Q: What does PET-OMAD-S (machine-learned potential) give for TiNb$_{3}$Si$_{2}$C$_{6}$ [P3m1, trigonal]?
A: The compression modulus is 191 GPa.